{"formula": "trigonal TiFe₅", "sg": "P3̄m1, No. 164", "xc": "the RPA on formation and cohesion (on r²SCAN's orbitals)", "remark": "from hcp Ti", "ACFDT-RPA formation energy [eV per atom]": -0.048}
{"formula": "CeTiGe", "sg": "I4/mmm", "xc": "r2SCAN meta-GGA", "enthalpy of formation [eV per atom]": -0.7}
{"formula": "orthorhombic ordered Sr₀.₅Ca₀.₅Al₂O₄(100) slab", "sg": "Imm2, No. 44", "xc": "r2SCAN meta-GGA", "surface energy per unit area [J m-2]": 1.4}
{"formula": "chalcopyrite CuGaTe2", "sg": "I-42d", "xc": "r2SCAN meta-GGA", "optical dielectric constant calculated with r2SCAN": 11.69, "measured": "electronic permittivity 8 (298 K, from refractive index squared)"}
{"formula": "hexagonal Ti₂TlC", "sg": "P6₃/mmc, No. 194", "xc": "r2SCAN meta-GGA", "density [g cm⁻³]": 8.49, "formation energy with respect to competing phases [meV per atom]": -42, "cohesive energy of the solid [eV per atom]": 5.45, "density of states at the Fermi level [per eV per atom]": 0.28, "measured": "density 8.63 g/cm³ (theoretical density from lattice parameters)"}
{"formula": "triclinic MgS₂O₇", "sg": "P1̄, No. 2", "xc": "HSE06 hybrid DFT", "computed electronic band gap [eV]": 7.9}
{"formula": "trigonal Nb₃Fe₈Al", "sg": "P3m1, No. 156", "xc": "r2SCAN meta-GGA", "cell volume per atom [A^3/atom]": 13}
{"formula": "rhombohedral Rb₆Li₂MnW₆O₂₄·12H₂O", "sg": "R3̄m, No. 166", "xc": "r²SCAN+U+rVV10", "rigidity modulus [GPa]": 9, "Young's modulus E [GPa]": 24}
{"formula": "hexagonal ordered W₀.₇₅Mo₀.₂₅S₂(101̄6) slab", "sg": "P6̄m2, No. 187", "xc": "r²SCAN+rVV10", "remark": "may be polar", "surface energy per unit area [J m-2]": 1.4}
{"formula": "liberite (Li₂BeSiO₄)", "xc": "the RPA on formation and cohesion (on r²SCAN's orbitals)", "E_coh (RPA) [eV per atom]": 5.44, "ACFDT-RPA formation energy [eV per atom]": -2.89}
{"formula": "orthorhombic Ba₂CdAs₂", "sg": "Cmc2₁, No. 36", "xc": "r²SCAN+rVV10", "enthalpy of formation [eV per atom]": -1.2}
{"formula": "BaGdZn2Ge2", "sg": "P-3m1", "case": "(01-12) surface", "xc": "r2SCAN meta-GGA", "work function [eV]": 3.1}
{"formula": "cubic perovskite SrFeO3", "sg": "Pm-3m", "xc": "r2SCAN meta-GGA", "density [g cm⁻³]": 5.66, "formation energy with respect to competing phases [meV per atom]": -16, "cohesive energy of the solid [eV per atom]": 5.28, "density of states at the Fermi level [per eV per atom]": 0.17, "measured": "density 5.488 g/cm³ (perovskite, from unit-cell volume)"}
{"formula": "triclinic P₄S₁₀", "sg": "P1̄, No. 2", "xc": "r²SCAN+rVV10", "enthalpy of formation [eV per atom]": -0.2, "measured": "formation enthalpy -186 kJ/mol for P2S5, or -0.275 eV/atom"}
{"formula": "orthorhombic Sc₅SbSe₄", "sg": "Immm, No. 71", "xc": "r²SCAN+rVV10", "rigidity modulus [GPa]": 46, "Young's modulus E [GPa]": 116}
{"formula": "orthorhombic ordered Cs₀.₅Li₀.₅LaS₂", "sg": "Cmcm, No. 63", "case": "element: Li", "xc": "r²SCAN+rVV10, harmonic", "min ω_opt(Γ) (r2SCAN, < 0 if imaginary) [cm^-1]": 41, "highest zone-centre mode frequency from r²SCAN, neglecting LO–TO splitting [cm^-1]": 435, "lowest wavenumber of the cell-doubling phonons calculated with r2SCAN (negative if imaginary) [cm^-1]": 25, "r²SCAN minimum phonon frequency (negative if imaginary, otherwise set to 0) [cm^-1]": 0, "phonon cutoff frequency from r2SCAN [cm^-1]": 435, "mode-averaged phonon frequency ω_avg from the r2SCAN meta-GGA [cm^-1]": 181}